Si dangling bond (backed by three N) with added H near the interface of SiO2 on Si3N4 (model 2), z = 2.4 Å into amorphous Si<sub>3</sub>N<sub>4</sub>, with z = 0 at interface 2 by HSE (remark: one site in one model; shallow levels aren't counted; a lower structure may be missing) -> charge state stable throughout the band gap of amorphous Si<sub>3</sub>N<sub>4</sub> 0.00 e